DFT results

Formula & Space group & Case & Theory & Four-phonon contribution to the total scattering rate of heat-carrying phonons at 300 K (BTE, r2SCAN+U) [%] & Phonon mean free path at 50% cumulative lattice thermal conductivity at 300 K (BTE, r2SCAN+U) [nm] \\
\hline
tetragonal MnF4 (manganese tetrafluoride) & I4_1/a, no. 88 & temperature: 300 & r²SCAN+U & 17 & 25.9 \\